Calculated properties

SnPbGe<sub>4</sub>Si<sub>10</sub> [Amm2]
functional: HSE06
mean distance from Pb to its 4 nearest neighbours: 2.607 Å